HSEsol+SOC run on ZrGe (space group Cmcm), (010) face, 10.1 Å film finished: work function = 3.41 eV
PBEsol run on La₂Pd₆Al, (101̄0) surface slab, about 10 Å thick (on the ordered crystal's own axes), with Y for the outermost La finished: work function = 3.76 eV
rev-vdW-DF2 run on Hf3TaNb2C6 (space group C2/m), (010) surface, 4.8 Å film finished: work function = 4.07 eV
WC run on CaSc₄Zn₅ (space group P4/mmm), (110) face, 9.5 Å film finished: work function = 2.87 eV
LDA run on Mg3PdAu (space group Cmcm), (010) surface, 7.9 Å film finished: work function = 3.37 eV
HSE06 run on Sb2STe2, As substituting for Te (site 1 of 4) in a sheet, 1 in 8 (remark: doubtful) finished: work function = 5.76 eV
r2SCAN+SOC run on ScRu₂Ga₂ (space group P4/mbm), (100) face, 10.6 Å film finished: work function = 4.51 eV
r2SCAN run on TiNb₂Ru₆Al₃ (space group Immm), (001) face, 19.4 Å film finished: work function = 4.55 eV
PBEsol run on SrAuSn₂ (space group Cmcm), (001) face, 7.0 Å film finished: work function = 3.93 eV
HSE06 run on V₅Ru₆Zn (space group Cmmm), (010) face, 18.9 Å film finished: work function = 4.97 eV
PBEsol run on NbAuAl (space group P63/mmc), (11-20) surface, 8.8 Å film finished: work function = 4.70 eV
SOGGA run on VHfTaC₃ (space group I4mm), (110) face, 8.8 Å film finished: work function = 3.61 eV
PBEsol run on Pt₄Cu (space group R3̄m), (101̄1) face, 9.4 Å film finished: work function = 5.50 eV
r2SCAN run on Y₂CoAg (space group P4/mmm), (110) face, 9.5 Å film (remark: doubtful) finished: work function = 3.29 eV
r2SCAN run on NiS2 (space group Pnnm), (100) surface, 13.6 Å film finished: work function = 5.22 eV
r2SCAN+D3(BJ)-ATM run on Rh2Ga2Ge (space group P-3m1), (10-10) surface, 14.3 Å film finished: work function = 4.56 eV